Simulation summary

Compound, Space group, Method, Colour CIELAB (L*), Colour CIELAB (a*), Colour CIELAB (b*), Colour CIELAB (C*)
Ni1 Pt2 Y3, P21/m, r2SCAN, 77, 1, 3, 3
Ca4PdZn3, Pmm2, r2SCAN, 86, -5, 7, 9
Ga1 Mg4 Pt2 Si1, P-6m2, r2SCAN, 76, 3, 5, 6
Al1 Ca1 N1 Y2, P4/mmm, r2SCAN, 75, -3, 0.00, 3
Ca1 S8 Ta4, P63/mmc, r2SCAN, 59, 0.00, -3, 3
Ag1 Ce2 O2 S2, P-3m1, r2SCAN, 59, -4, 0.00, 4
Sc1 Ti1 Zn6, P-6m2, r2SCAN, 76, 5, 1, 5
trigonal dititanium carbide, R-3m, r2SCAN, 73, 1, 6, 6
Sr4Pd2Ag3, C2/m, r2SCAN, 80, 1, 16, 16
Ba1 Ca2 La1 Pt1, P4/mmm, r2SCAN, 78, -3, 5, 6
BaAu3Ga2, Cmcm, r2SCAN, 79, 0.00, 4, 4
Al5 Rh2 Y1, Immm, r2SCAN, 79, -1, 1, 1
Ru3 Ta1, Pm-3m, r2SCAN, 78, 11, -10, 15
Cu2 In7 La3, R-3m, r2SCAN, 82, 1, 2, 2
Ag1 In3 La4, P4/mmm, r2SCAN, 82, -2, 6, 6
ScMgNi2, Fm-3m, r2SCAN, 71, 11, -4, 12